DFT results

Crystal, Symmetry, System, Theory, Average DOS within approximately ±0.4 eV of the Fermi level [states/eV per atom]
IrSe4Sn, C2/m, "Cl_Se center (next to 1 Ir and 2 Sn), 1 in 24", optB88-vdW, 0.556